{"compound": "NbFeBe4", "space_group": "F-43m", "method": "r²SCAN", "formation energy per atom [eV per atom]": -0.17}
{"compound": "monoclinic AgP₂", "space_group": "P2₁/c", "method": "r²SCAN", "formation energy per atom [eV per atom]": -0.05, "lab value": "formation enthalpy -10.7 kcal/mol (298 K)"}